We ran HSE06 at r²SCAN's lattice on interstitial H in cubic diamond (C) (q = +1, C1 with pseudo-C2 symmetry) and found that its mean distance from H to 2 C neighbours (for the defect's H, 96-site cell, one k-point) is 1.148 Å.